At the DFT-PBE level, SrCuF4 (space group I4/mcm, tetragonal) shows a total magnetic moment per atom of 0.00 Bohr magnetons per atom.

According to optB86b-vdW, Ta2TeSe3 (space group R3m, rhombohedral) (remark: the magnetic order is undecided) has a total magnetic moment per atom of 0.05 Bohr magnetons per atom.

At the DFT (r2SCAN) level, PdAuSb4 (space group P2/m) shows a ΔHf of -0.20 eV per atom.

According to an optimally tuned hybrid (PBE-based), BaSrHg2O4 (space group R-3m, rhombohedral) has a tuned short-range Fock exchange fraction α of 24.1 % and a spread of the WF selected for tuning of 1.63 Å².

At the r2SCAN+rVV10 level, CuFeBr4 (space group P-42c, tetragonal) shows a ΔHf of -0.61 eV per atom.

According to DFT (r2SCAN), CsCuPdF6 (space group Imma, orthorhombic) has a total magnetic moment per atom of 0.00 Bohr magnetons per atom.

At the DFT (r2SCAN) level, YRh4Si4 (space group I4/mmm, tetragonal) shows a mean atomic volume of 14.7 Å³ per atom.

According to DFT (r2SCAN), CrV(BO3)2 (space group R-3, rhombohedral) has a max. atomic moment of 2.49 Bohr magnetons, a magnetization of 0.66 T and a FM stabilisation energy against the most favourable competing order of 8 meV per magnetic atom.